Calculated properties

According to r2SCAN, LaMg on amorphous HfSiO4 (remark: a learned potential made the glass) has a work function of the parted electrode of 2.74 eV. According to r2SCAN, AlHf on amorphous HfO2 (remark: a learned potential made the glass) has a work function of the parted electrode of 3.76 eV and a unrelaxed work of separation of 2.80 J/m². At the r2SCAN level, PtSi3 deposited on a-HfO2 (remark: a learned potential made the glass) shows a work function of the parted electrode of 4.76 eV and a unrelaxed work of separation of 2.30 J/m². According to r2SCAN, AlCr deposited on a-Al2O3 (remark: a learned potential made the glass) has a work function of the parted electrode of 4.22 eV and a unrelaxed work of separation of 1.51 J/m². At the r2SCAN level, Be3Ru deposited on a-Al2O3 (remark: a learned potential made the glass) shows a work function of the parted electrode of 4.05 eV and a unrelaxed work of separation of 2.79 J/m². According to r2SCAN, AlBa on amorphous Al2O3 (remark: a learned potential made the glass) has a work function of the parted electrode of 2.28 eV and a unrelaxed work of separation of 1.75 J/m². According to r2SCAN, CdW on amorphous ZrO2 (remark: a learned potential made the glass) has a work function of the parted electrode of 3.92 eV and a unrelaxed work of separation of 0.808 J/m². At the r2SCAN level, Ta3Ti deposited on a-ZrO2 (remark: a learned potential made the glass) shows a work function of the parted electrode of 3.75 eV and a unrelaxed work of separation of 4.04 J/m². According to r2SCAN, Ti3Zr deposited on a-ZrO2 (remark: a learned potential made the glass) has a work function of the parted electrode of 3.55 eV and a unrelaxed work of separation of 4.80 J/m². According to r2SCAN, MoTi on amorphous ZrO2 (remark: a learned potential made the glass) has a work function of the parted electrode of 3.79 eV and a unrelaxed work of separation of 3.74 J/m². At the r2SCAN level, Ir3Ca deposited on a-HfO2 (remark: a learned potential made the glass) shows a work function of the parted electrode of 2.65 eV and a unrelaxed work of separation of 2.61 J/m². At the r2SCAN level, W3Os deposited on a-ZrO2 (remark: a learned potential made the glass) shows a work function of the parted electrode of 4.45 eV and a unrelaxed work of separation of 3.23 J/m². At the r2SCAN level, MoTa deposited on a-ZrO2 (remark: a learned potential made the glass) shows a work function of the parted electrode of 4.08 eV and a unrelaxed work of separation of 3.24 J/m². At the r2SCAN level, La3Co deposited on a-ZrO2 (remark: a learned potential made the glass) shows a work function of the parted electrode of 2.70 eV. At the r2SCAN level, Pt3Ru deposited on a-ZrO2 (remark: a learned potential made the glass) shows a work function of the parted electrode of 5.17 eV and a unrelaxed work of separation of 1.72 J/m². At the r2SCAN level, Ga3Cu deposited on a-Al2O3 (remark: a learned potential made the glass) shows a work function of the parted electrode of 4.24 eV and a unrelaxed work of separation of 0.662 J/m².